First-principles data

compound, symmetry, functional, remark, highest Γ-point phonon frequency [cm^-1]
Bi4SiTe7, P-3m1, r²SCAN+rVV10, has imaginary modes; without LO-TO splitting, 222